With DFT (r2SCAN), we obtain for TiZrN2 in P-6m2, no. 187 an a-axis length of 3.066 Å, a cell length c of 5.300 Å, a ρ of 6.432 g cm⁻³, a mean nearest-neighbour distance of 2.192 Å and a closest interatomic contact involving titanium of 2.172 Å. With DFT (r2SCAN), we obtain for Cd4SrBaN4 in C2/m, no. 12 a ρ of 7.035 g cm⁻³, a mean nearest-neighbour distance of 2.420 Å, an a-axis length of 15.03 Å, a b-axis length of 3.844 Å, a cell length c of 6.661 Å and a conventional-cell β of 116.3 degrees. With SevenNet-l3i5 (machine-learned potential), we obtain for PdBa2O4 in Cmmm, no. 65 a bulk modulus K of 72 GPa. Calculations on Au2InAlS2Se2 in C2 with PET-OMat-S (machine-learned potential) yield a volume per atom of 26.1 Å³ per atom. Calculations on NbO2F in Cc with HSE06+D3(BJ) yield a volume per atom of 14.2 Å³ per atom. With PET-MAD-S 1.6 (machine-learned potential), we obtain for Ag in Fm-3m (+1% uniaxial strain along [110]) an E_strained − E_unstrained of 0.431 meV atom⁻¹ and a uniaxial stress σ (positive in tension) of 0.772 GPa. With WC, we obtain for ZnAgRuV in F-43m, no. 216 (constrained to the VRuRhZn lattice) a total magnetic moment per atom of 0.19 μB/atom. Calculations on Y2H2SeS3 in Pm, no. 6 with MACE-MPA-0+D3(BJ) (machine-learned potential) yield a volume per atom of 21.4 Å³ per atom. With PBE0, we obtain for scheelite-type YVO4 in I41/a (-2% uniaxial strain along [001]) a calculated direct band gap of 5.133 eV. Measurements on unstrained YVO4 (I41/amd) find an optical gap of 4.0 eV (absorption edge, approximate). With GFN1-xTB (tight binding), we obtain for SiGeC2 in Ama2, no. 40 a near-Fermi-level density of states (DOS, window half-width ≈ 0.4 eV) of 0.367 states/eV per atom and a highest Γ-point phonon frequency of the simulation cell of 1136 cm⁻¹. Calculations on TaC in P-62m, no. 189 with hybrid DFT (HSE06) (remark: without LO-TO splitting) yield a highest-frequency Γ mode without LO–TO splitting of 847 cm⁻¹. Calculations on Al6PAs2Sb3 in P3m1, no. 156 (+0.75% (0001) biaxial strain) with SCAN+rVV10 yield a calculated direct band gap of 0.611 eV. With SCAN, we obtain for FeNaO6Cl in P312, no. 149 (remark: doubtful) an average electron effective mass of 5.52 m0. Calculations on CoPtNi2 in P4/mmm, no. 123 with DFT (PBEsol) yield a formation energy from the elements of -0.05 eV per atom. Calculations on Lu2Al2GaN5 in R-3m (-3.6% uniaxial strain along [1-100], other dimensions held) with DFT (r2SCAN) (remark: without LO-TO splitting) yield a highest-frequency Γ mode without LO–TO splitting of 761 cm⁻¹. Calculations on IrNaSe2 in R3m, no. 160 with DFT (r2SCAN) yield an average electron effective mass of 0.30 m0.